LAK on r2SCAN geometries predicts that an O atom (bonded to 2 In, 1 Ga and 1 Zn; 2.59 Å from the defect) at an O vacancy holding two H (charge +2; as one H on metal and a hydroxyl; the missing O was bonded to 2 In and 2 Zn; nearest metals In at 2.0 Å, In at 2.2 Å, Zn at 2.2 Å, Zn at 2.3 Å and Ga at 3.4 Å) in amorphous InGaZnO4 of low density (5.24 g/cm³) (remark: such values missed their lab check; a learned potential made the glass) has a nuclear quadrupole coupling constant C_Q of ¹⁷O of 2.31 MHz.